Computed values

Q: What does r2SCAN-D4//ωB97X-D3(BJ) give for the gas-phase ion-pair formation e⁻ + MoO2(Me-amd) → MoO2⁻ + Me-amd⁺ (rearranged) + e⁻ (Me-amd: N,N'-dimethylacetamidinato) (remark: not checked against measurements)?
A: The 0 K thermochemical limit for the reaction is 11.18 eV.

Task: estimate the B2GP-PLYP-D3(BJ)//ωB97X-D3(BJ) result for the gas-phase dissociative electron attachment e⁻ + AlH(NMe2) → Al(NMe2) + H⁻ (remark: not checked against measurements).
Answer: 0 K thermochemical limit for the reaction 1.23 eV